{"compound": "Y2Sc2AlInN6", "space_group": "P2/m", "system": "-4.5% biaxial strain in the (001) plane, other dimensions held", "method": "DFT (PBEsol)", "remark": "doubtful", "electron band mass [m_0]": 0.32}
{"compound": "Ge2SeTe", "space_group": "Cm, No. 8", "system": "+1% biaxial strain in the (010) plane", "method": "GLLB-SC", "electron band mass [m_0]": 0.27}
{"compound": "Mg2GeSiO6", "space_group": "R3, No. 146", "system": "+1% biaxial strain in the (0001) plane", "method": "DFT (PBE)", "electron band mass [m_0]": 0.39}
{"compound": "Al7Ga2P3As6", "space_group": "Cm, No. 8", "system": "-4.5% uniaxial strain along [100], other dimensions held", "method": "DFT-LDA", "electron band mass [m_0]": 0.33}
{"compound": "Mg6GeZnSe8", "space_group": "C2/m, No. 12", "method": "DFT-LDA", "electron band mass [m_0]": 0.24}
{"compound": "GeSi2N4", "space_group": "Pm, No. 6", "method": "DFT (PBEsol)", "electron band mass [m_0]": 0.41}
{"compound": "Ga2S2Te", "space_group": "I41md, No. 109", "system": "+3.6% biaxial strain in the (001) plane, other dimensions held", "method": "DFT-LDA", "electron band mass [m_0]": 0.20}
{"compound": "OsSbS", "space_group": "P21/c, No. 14", "system": "+4.5% uniaxial strain along [100], other dimensions held", "method": "DFT (PBEsol)", "electron band mass [m_0]": 0.67}
{"compound": "Mg3Al2O6", "space_group": "R3m", "system": "-0.8% biaxial strain in the (0001) plane", "method": "r²SCAN+D4", "electron band mass [m_0]": 0.37}
{"compound": "tungsten molybdenum oxide WMo3O12", "space_group": "Pm, No. 6", "system": "+1.8% shear strain between [100] and [001]", "method": "DFT (PBE)", "electron band mass [m_0]": 0.88}
{"compound": "SnGe4SeTe4", "space_group": "Cm, No. 8", "method": "DFT (PBE)", "electron band mass [m_0]": 0.25}
{"compound": "GaB3N3P", "space_group": "Pmm2", "method": "PBE+D3(BJ)", "remark": "doubtful", "electron band mass [m_0]": 0.61}